With GGA-PBE, we obtain for LiSiNO [Pca21] a volume of 10.0 Å³ per atom.
With r²SCAN, we obtain for trigonal InGa4AlSb6 [P3m1] a mass density of 5.306 g/cm³, a mean nearest-neighbour distance of 2.677 Å, an a of 4.379 Å, a lattice constant c of 21.70 Å and a mean bond length between the Sb site and its 4 nearest neighbours of 2.693 Å.
Calculations on monoclinic RhCu2Al6 [C2/m] (at 15 GPa) with rSCAN (remark: doubtful) yield a density of states within about 0.2 eV of the Fermi energy of 0.247 states/eV per atom.
Calculations on tetragonal Ga2BiSe4 [P4/nnc] with r²SCAN yield an a of 7.872 Å, a lattice constant c of 12.64 Å, a mass density of 5.635 g/cm³ and a mean nearest-neighbour distance of 2.503 Å.